{"formula": "hexagonal BaTiAs2", "sg": "P63/mmc", "xc": "PET-OMat-S (machine-learned potential)", "G_Hill [GPa]": 31.96, "VRH Young's modulus [GPa]": 81.57, "second-order elastic constant C11 [GPa]": 86.72, "second-order elastic constant C12 [GPa]": 39.33, "second-order elastic constant C13 [GPa]": 47.17, "second-order elastic constant C33 [GPa]": 112.6}
{"formula": "orthorhombic Cu2CdSiSe2Te2", "sg": "Fmm2", "xc": "PET-OMAD-S (machine-learned potential)", "G_Hill [GPa]": 21.41, "VRH Young's modulus [GPa]": 57.32, "νH": 0.339, "vL (polycrystal) [km/s]": 3.907, "aggregate shear-wave velocity VS [km/s]": 1.931, "ΘD (elastic) [K]": 221.9}
{"formula": "tetragonal MoRh", "sg": "P4/mmm", "xc": "PET-OMAD-S (machine-learned potential)", "G_Hill [GPa]": 141.9, "VRH Young's modulus [GPa]": 361.1, "ΔE (vs. Pmma phase) [meV per atom]": 27.03, "νH": 0.272, "vL (polycrystal) [km/s]": 6.251, "aggregate shear-wave velocity VS [km/s]": 3.498}
{"formula": "MgPb4Se5", "sg": "Immm", "xc": "DFT (PBEsol)", "G_Hill [GPa]": 28.52, "VRH Young's modulus [GPa]": 72.86, "highest zone-center phonon frequency of the computed cell [1/cm]": 210.0, "νH": 0.277, "vL (polycrystal) [km/s]": 3.467, "aggregate shear-wave velocity VS [km/s]": 1.925}
{"formula": "MgZrPbO5", "sg": "P-1", "xc": "SevenNet-0 (machine-learned potential)", "G_Hill [GPa]": 47.23, "VRH Young's modulus [GPa]": 125.3, "νH": 0.327, "vL (polycrystal) [km/s]": 5.396, "aggregate shear-wave velocity VS [km/s]": 2.737, "ΘD (elastic) [K]": 385.9}
{"formula": "Hg5SSeTe3", "sg": "R3m", "xc": "SOGGA", "G_Hill [GPa]": 13.39, "VRH Young's modulus [GPa]": 36.70, "second-order elastic constant C11 [GPa]": 69.33, "second-order elastic constant C12 [GPa]": 37.32, "second-order elastic constant C13 [GPa]": 33.34, "second-order elastic constant C33 [GPa]": 77.40}
{"formula": "orthorhombic CsAuS", "sg": "Cmcm", "xc": "DFT (PBEsol)", "G_Hill [GPa]": 6.26, "VRH Young's modulus [GPa]": 16.36, "νH": 0.307, "vL (polycrystal) [km/s]": 1.914, "aggregate shear-wave velocity VS [km/s]": 1.009}
{"formula": "tetragonal MgScNS", "sg": "P4/mmm", "xc": "PET-OMat-S+D3(BJ) (machine-learned potential)", "G_Hill [GPa]": 95.56, "VRH Young's modulus [GPa]": 229.4, "second-order elastic constant C11 [GPa]": 311.1, "second-order elastic constant C12 [GPa]": 66.63, "second-order elastic constant C13 [GPa]": 45.57, "second-order elastic constant C33 [GPa]": 228.1}
{"formula": "K2TiRuO6", "sg": "Amm2", "xc": "MACE-MPA-0 (machine-learned potential)", "G_Hill [GPa]": 30.13, "VRH Young's modulus [GPa]": 75.80, "νH": 0.258, "vL (polycrystal) [km/s]": 5.131, "aggregate shear-wave velocity VS [km/s]": 2.930, "ΘD (elastic) [K]": 390.6}
{"formula": "monoclinic TaAu5", "sg": "C2/m", "xc": "PET-OMAD-S (machine-learned potential)", "G_Hill [GPa]": 38.34, "VRH Young's modulus [GPa]": 107.0, "νH": 0.395, "vL (polycrystal) [km/s]": 3.414, "aggregate shear-wave velocity VS [km/s]": 1.423, "ΘD (elastic) [K]": 186.2}
{"formula": "Bi3InS6", "sg": "R3m", "xc": "PET-MAD-S 1.6+D3(BJ) (machine-learned potential)", "G_Hill [GPa]": 14.28, "VRH Young's modulus [GPa]": 38.16, "second-order elastic constant C11 [GPa]": 72.74, "second-order elastic constant C12 [GPa]": 49.52, "second-order elastic constant C13 [GPa]": 21.47, "second-order elastic constant C33 [GPa]": 44.53}
{"formula": "orthorhombic SrSnSSe", "sg": "Pmm2", "xc": "DFT (PBEsol)", "G_Hill [GPa]": 21.86, "VRH Young's modulus [GPa]": 56.19, "νH": 0.285, "vL (polycrystal) [km/s]": 3.878, "aggregate shear-wave velocity VS [km/s]": 2.126}
{"formula": "tetragonal Sr3Cr2O6", "sg": "I4/mmm", "xc": "rigid-ion Morse (force field)", "G_Hill [GPa]": 44.18, "VRH Young's modulus [GPa]": 116.9, "second-order elastic constant C11 [GPa]": 166.3, "second-order elastic constant C12 [GPa]": 138.2, "second-order elastic constant C13 [GPa]": 54.86, "second-order elastic constant C33 [GPa]": 174.5}
{"formula": "KNaLiSb", "sg": "R3m", "xc": "DFT (PBEsol)", "G_Hill [GPa]": 10.02, "VRH Young's modulus [GPa]": 24.31, "second-order elastic constant C11 [GPa]": 43.70, "second-order elastic constant C12 [GPa]": 8.66, "second-order elastic constant C13 [GPa]": 3.30}
{"formula": "triclinic TlInH2S2", "sg": "P-1", "xc": "MACE-MPA-0+D3(BJ) (machine-learned potential)", "remark": "doubtful: it relaxed to a cell whose proportions differ from the given one's by over 8%", "G_Hill [GPa]": 5.88, "VRH Young's modulus [GPa]": 15.55, "highest zone-center phonon frequency of the computed cell [1/cm]": 4162, "νH": 0.323}
{"formula": "orthorhombic cadmium oxide", "sg": "Cmc21", "xc": "DFT (PBEsol)", "G_Hill [GPa]": 16.16, "VRH Young's modulus [GPa]": 46.05, "highest zone-center phonon frequency of the computed cell [1/cm]": 463.3, "νH": 0.425, "vL (polycrystal) [km/s]": 4.351, "aggregate shear-wave velocity VS [km/s]": 1.571}